DFT results

PBEsol ΔSCF on r2SCAN+rVV10 geometries run on clean wurtzite ZnO(10-10), surface Zn atom (bonded to 3 O, and to C of the adsorbate; 0.3 Å above the adsorbate-free surface's top heavy atom) beside the adsorbed product of the step GaMe3 → GaMe2* + Me*, adsorbed at a surface density of 0.75 × 10¹⁴ per cm² (remark: its lab check passed, but had no case like this; its calibration, in a metal, may not carry over; the product may have lower forms) finished: Zn 2p3/2 core-level binding energy (CLBE, from the surface's pre-adsorption vacuum level, aligned to one measured peak) = 1025.84 eV
HSE06 ΔSCF on r2SCAN+rVV10 geometries run on GaN(0001) surface with 3/4 of the topmost Ga atoms terminated by OH and the remaining 1/4 by H2O, Zn atom (in C2H5Zn; bonded to C, and to 3 O of the surface) of the adsorbed product of the step O-H* + ZnEt2 → O-ZnEt* + C2H6, adsorbed at a surface density of 0.95 × 10¹⁴ per cm² (remark: its lab check passed, but had no case like this; the slab has an unscreened polarization field; the surface is metastable, as it has a lower form; the slab's own field lowers the top's lines by roughly 0.2 eV against the substrate's; its calibration, in a metal, may not carry over; the product may have lower forms) finished: Zn 2p3/2 core-level binding energy (CLBE, from the surface's pre-adsorption vacuum level, aligned to one measured peak) = 1026.02 eV
PBEsol ΔSCF on r2SCAN+rVV10 geometries run on clean Mo(110), Zn atom (bonded to 2 C, and to 4 Mo of the surface) of intact adsorbed ZnMe2, adsorbed at a surface density of 0.89 × 10¹⁴ per cm² (remark: its lab check passed, but had no case like this; its calibration, in a metal, may not carry over; at best metastable, as a reacted form is lower) finished: Zn 2p3/2 core-level binding energy (CLBE, Fermi-level reference, aligned to one measured peak) = 1021.24 eV
HSE06 ΔSCF on r2SCAN+rVV10 geometries run on zinc-blende ZnS(110) surface with one H2S for every top-layer Zn, a third of them dissociated into SH and H, surface Zn atom (bonded to 3 S, and to N of the adsorbate; 2.0 Å below the adsorbate-free surface's top heavy atom) beside reacted aniline (bonded to the surface, from which H2S came loose), adsorbed at a surface density of 0.82 × 10¹⁴ per cm² (remark: its lab check passed, but had no case like this; the surface is metastable, as it has a lower form; its calibration, in a metal, may not carry over; other products may be lower) finished: Zn 2p3/2 core-level binding energy (CLBE, from the surface's pre-adsorption vacuum level, aligned to one measured peak) = 1026.83 eV